{"formula": "α-quartz silica", "sg": "P3_221, #154", "case": "As_Si–Al_Si, charge +1, spin 1/2, about C1 symmetry, nucleus: Al with 4 O at 1.68 to 1.81 Å, part of the defect, 1.81 Å from the atom with the most spin", "xc": "DFT-HSE06", "remark": "HSE06, which gave the structure, may spread the hole too far", "Voronoi spin population of the atom [electrons]": -0.013, "spin-up minus spin-down s occupation in the atom's PAW sphere [electrons]": -0.003, "p-orbital spin population in the atom's PAW sphere [electrons]": -0.007, "d-projected spin magnetization within the atom's PAW sphere [electrons]": -0.004}
{"formula": "gaseous HfF2(OH)⁺", "case": "singlet, cation of: difluoro(hydroxo)hafnium", "xc": "ωB97X-D3(BJ)", "Hirshfeld atomic charge of Hf [e]": 1.46, "Hirshfeld charge q(F) per atom [e]": -0.20, "OH group charge (Hirshfeld) [e]": -0.06}
{"formula": "H2O + SiH(OH)(PH2)(SiH3) → Si(OH)2(PH2)(SiH3) + H2 (in water)", "case": "undissociated molecules at 1 mol/L in pure water, no explicit solvent", "xc": "r2SCAN-D4/SMD//B3LYP-D4", "remark": "checked against only a few measurements", "Gibbs free energy change for the reaction at 25 °C [kJ mol⁻¹]": -83.9}
{"formula": "ordered Hf0.5Zr0.5O2", "sg": "Pc, #7", "case": "H_i–Al_Hf, polar orthorhombic phase, Hf and Zr in alternate (001) planes, charge -2, C1 symmetry", "xc": "DFT-r2SCAN", "length of the H–Zr bond at the defect center in a supercell of 96 lattice sites with single-k-point sampling [angstrom]": 1.970, "total spin moment m_spin [μ_B]": 0}
{"formula": "Ga2O3 in the amorphous phase", "case": "Ga atom (bonded to 5 O; to 4 O without the defect; 2.93 Å from the defect) at interstitial H (charge -1; as a hydroxyl; nearest metals Ga at 2.3 Å, Ga at 2.5 Å, Ga at 2.6 Å, Ga at 2.9 Å and Ga at 3.2 Å)", "xc": "LAK on r2SCAN geometries", "remark": "such values missed their lab check; a learned potential made the glass; metals trap two of the electrons, and in HSE06 such forms are almost never as stable as charge +1; includes a lasting rearrangement of the glass", "⁷¹Ga C_Q [MHz]": 11.7}
{"formula": "amorphous Al2O3 with 7.2 OH per nm²", "case": "reacted HCl (split into Cl (on Al) and H (on O)), coverage 0.90 per nm²", "xc": "r2SCAN on r2SCAN+rVV10 geometries", "remark": "one small patch, and a learned potential made the glass; the surface is metastable, as it has a lower form; other products may be lower", "adsorbate-induced vacuum level shift relative to the adsorbate-free surface [eV]": -0.25}
{"formula": "Si(100)-(2×1):F with F–Si–Si–F dimers", "case": "Cl atom (in AlCl2; bonded to Al; Cl-Al 2.13 Å) of reacted AlCl3 (split into AlCl2F (with F from the slab, on F) and Cl (on Si)), coverage 0.85 per nm²", "xc": "HSE06 ΔSCF on r2SCAN+rVV10 geometries", "remark": "its lab check passed, but had no case like this; other products may be lower", "Cl 2p3/2 core-level binding energy (CLBE, from the surface's pre-adsorption vacuum level, aligned to one measured peak) [eV]": 204.92}
{"formula": "amorphous mixed oxide of indium, gallium and zinc in the atomic proportions 4:1:1", "case": "Zn atom (neighbours O at 1.90, 1.96, 2.03 and 2.16 Å; nearest metal Zn at 3.04 Å; 4.82 Å from the defect) at an O vacancy (charge +1; the missing O was bonded to 2 In and 1 Ga; nearest metals In at 1.5 Å, Ga at 2.6 Å, In at 2.7 Å, Zn at 3.2 Å and In at 4.7 Å)", "xc": "HSE06 on r2SCAN geometries", "remark": "not checked against measurements; a learned potential made the glass; the isotropic part lacks core polarization; this form is never the stable one in HSE06", "isotropic part of the ⁶⁷Zn hyperfine interaction [MHz]": 11.7, "⁶⁷Zn hyperfine coupling Axx (smallest-magnitude principal value) [MHz]": 11.3, "intermediate-magnitude principal value of the ⁶⁷Zn hyperfine tensor [MHz]": 11.3, "⁶⁷Zn hyperfine principal value (largest in magnitude) [MHz]": 12.4}
{"formula": "melt-quenched amorphous InGaZnO4 (quench rate 270 K/ps)", "case": "O atom (bonded to 1 In and 2 Ga; 3.02 Å from the defect) at interstitial H (charge -1; as H on metal; nearest metals Zn at 1.7 Å, In at 1.9 Å, Ga at 2.9 Å, In at 3.1 Å and Ga at 3.5 Å)", "xc": "HSE06 on r2SCAN geometries", "remark": "such values missed their lab check; a learned potential made the glass; usually not the lowest form at this charge; includes a lasting rearrangement of the glass", "nuclear quadrupole coupling constant C_Q of ¹⁷O [MHz]": 6.58}
{"formula": "amorphous SiBCN with 8% H (modelled as Si28B24N54C8H10)", "case": "reaction B-C + H2O → B-OH + H-C of one molecule with one B-C bond, at one 1.61 Å bond picked as typical, with the attacked B bonded to 2 N and 1 C, and the leaving C to 1 B and 3 Si at angles of 102°, 110° and 132° to the bond, in the product", "xc": "r2SCAN+rVV10", "remark": "the glass is a bond-switching model", "attacked-B Bader charge [e]": 2.31, "leaving C Bader charge [e]": -2.15, "QTAIM charge of the molecule's O atom [e]": -1.46, "Bader charge on the transferred H atom [e]": 0.03}
{"formula": "hcp Ru(0001) / 7.1 C atoms per nm² / fcc Rh(111) junction", "case": "listed from the bottom up, strained by up to 0.3%, close-packed rows parallel", "xc": "r2SCAN + Landauer transport", "remark": "this method missed its lab check on sharp joins of pure metals; an idealized interface; it has moments that may be an artifact; a lower structure may exist", "RA product [fΩ m²]": 0.528, "mean probability of electron backscattering into the lower Ru for incidence from that side [%]": 44.4, "electron reflection coefficient R (mean), top Rh side incidence [%]": 56.2, "G/A (Landauer) [×10¹⁵ S/m²]": 0.9524}
{"formula": "interstitial H near the a-SiO2/a-InGaZnO4 interface in structure model 2", "case": "0.4 Å into the amorphous SiO2 from interface 2, bonded to 1 O at charge +1, bonded to 1 Zn at charge -1", "xc": "HISS", "remark": "one site in one model; one charge is only metastable; the H stays a proton, with its electrons on the stack's own atoms; its depth differs with its charge; the same calculation in HSE06 missed its lab check", "thermodynamic transition level ε(+1/0) relative to the valence band maximum of amorphous InGaZnO4 [eV]": 5.46}
{"formula": "rutile PtO2", "sg": "P42/mnm", "case": "r2SCAN structure", "xc": "PBEsol + Boltzmann transport with a constant mean free path", "remark": "not checked against measurements; it has a gap, or nearly one, in some functional, so may be no metal; the lattice has imaginary phonons at 295 K in one or more functionals", "transverse orbital magnetoresistance ratio averaged over three axes for field times mean free path of 100 T nm [%]": 1.8, "transverse orbital magnetoresistance ratio averaged over three axes for field times mean free path of 1000 T nm [%]": 44, "longitudinal orbital MR (three-axis average, field × mean free path = 100 T nm) [%]": 0.93, "longitudinal orbital MR (three-axis average, field × mean free path = 1000 T nm) [%]": 16}
{"formula": "reaction Ni(CH2CHCH2)Cp(g) + 5 Al(CH3)3(g) → NiAl3(s) + 2 AlCp(g) + 13/2 C2H2(g) + 16 H2(g)", "xc": "CCSD(T) with measured sublimation enthalpies and rev-vdW-DF2's formation energy of the solid", "heat of reaction at 298 K (ΔH) [eV]": 19.03}
{"formula": "rutile cell of 8 TiO2 formula units with 1 Ti replaced with Sc and 1 Li inserted interstitially", "case": "lowest arrangement found, stress-free, space group P1, the ideal rutile cell's axes a ≤ b", "xc": "PBEsol on r2SCAN+rVV10 geometries", "remark": "not checked against measurements", "mean Z*aa(Ti) [e]": 5.47, "⟨Z*bb⟩ of Ti [e]": 5.91, "mean titanium Born dynamical charge along c [e]": 7.04, "mean Z*aa(Sc) [e]": 4.30, "⟨Z*bb⟩ of Sc [e]": 4.31, "mean scandium Born dynamical charge along c [e]": 5.18}
{"formula": "Ti2AlN", "sg": "P6_3/mmc, #194", "case": "cobalt diffusion via vacancies, on Al's site, paired with a vacancy of Al", "xc": "optB86b-vdW on r2SCAN geometries", "remark": "the same calculation in r2SCAN missed its lab check", "Ea for diffusion at constant cv [eV]": 0.83}